Simulation summary

formula; space group; case; functional; remark; result
ScInGaN3; P-3m1; Ti substituting for Sc, 1 in 8; HISS; doubtful; computed maximum bandgap in the neighbourhood of the Fermi energy 2.054 eV
Ag3AsSe4(100) slab; Pmn21, No. 31; 8.0 Å thick film; HSE06; -; computed lowest direct bandgap 2.360 eV
Zr2Hf3CN4; C2/m, No. 12; neutral native N interstitial (N_i), periodic cell with 30 atoms; r2SCAN; -; average DOS within approximately ±0.4 eV of the Fermi level 0.280 states/eV per atom
Al3Ga3In2P8; Pm, No. 6; neutral Ga on the In site (GaIn) (site 1 of 2), 32-atom simulation cell, with respect to the elemental phases; HSE06; doubtful: it includes the strain energy of another functional's geometry; formation energy E_f -0.41 eV